Crystal	Symmetry	System	Functional	Remark	Result
Ti2Mn2Ir2AlGe	P-4m2	-	PET-OMat-S (machine-learned potential)	-	single-crystal elastic constant C44 108.8 GPa; Voigt-Reuss-Hill Poisson ratio ν_VRH 0.281; longitudinal sound speed in the polycrystalline material 5.811 km s⁻¹; aggregate shear-wave velocity V_S 3.206 km s⁻¹; Debye characteristic temperature from elastic data 445.7 K
Cs₅AgAs₂	R-3m, no. 166	-	PET-OMat-S+D3(BJ) (machine-learned potential)	-	single-crystal elastic constant C44 4.07 GPa; Voigt-Reuss-Hill Poisson ratio ν_VRH 0.317; longitudinal sound speed in the polycrystalline material 2.208 km s⁻¹; aggregate shear-wave velocity V_S 1.144 km s⁻¹; Debye characteristic temperature from elastic data 111.6 K
PtIr2Ge4	R-3m	-	MACE-MPA-0 (machine-learned potential)	-	single-crystal elastic constant C44 51.97 GPa; Voigt-Reuss-Hill Poisson ratio ν_VRH 0.384; longitudinal sound speed in the polycrystalline material 4.115 km s⁻¹; aggregate shear-wave velocity V_S 1.784 km s⁻¹; Debye characteristic temperature from elastic data 232.2 K
Fe12NiPd3	Pm-3m	-	DFT-PBEsol	-	single-crystal elastic constant C44 111.7 GPa; largest on-site spin moment 2.842 μB; Voigt-Reuss-Hill Poisson ratio ν_VRH 0.352; longitudinal sound speed in the polycrystalline material 5.635 km s⁻¹; aggregate shear-wave velocity V_S 2.693 km s⁻¹; Debye characteristic temperature from elastic data 392.8 K
Ba₂SrAlO	P4/mmm, no. 123	lattice fixed to that of Ba₂SrInO	MACE-MPA-0 (machine-learned potential)	-	single-crystal elastic constant C44 27.65 GPa; Voigt-Reuss-Hill Poisson ratio ν_VRH 0.214; longitudinal sound speed in the polycrystalline material 3.834 km s⁻¹; aggregate shear-wave velocity V_S 2.313 km s⁻¹; Debye characteristic temperature from elastic data 239.1 K
Ta2W3Mo2	R-3m	-	PET-OMat-S (machine-learned potential)	-	single-crystal elastic constant C44 112.4 GPa; Voigt-Reuss-Hill Poisson ratio ν_VRH 0.321; longitudinal sound speed in the polycrystalline material 4.963 km s⁻¹; aggregate shear-wave velocity V_S 2.549 km s⁻¹; Debye characteristic temperature from elastic data 333.6 K
Zr₂VNiGe₂	P-4m2, no. 115	-	DFT-r2SCAN	doubtful	single-crystal elastic constant C44 76.49 GPa; orbital part of the moment on the most strongly magnetic element -0.018 μB; Voigt-Reuss-Hill Poisson ratio ν_VRH 0.273; longitudinal sound speed in the polycrystalline material 5.857 km s⁻¹; aggregate shear-wave velocity V_S 3.274 km s⁻¹; Debye characteristic temperature from elastic data 426.1 K
V₂RhPd	P4/mmm, no. 123	-	PET-OMat-S (machine-learned potential)	-	single-crystal elastic constant C44 122.1 GPa; Voigt-Reuss-Hill Poisson ratio ν_VRH 0.295; longitudinal sound speed in the polycrystalline material 5.894 km s⁻¹; aggregate shear-wave velocity V_S 3.179 km s⁻¹; Debye characteristic temperature from elastic data 438.9 K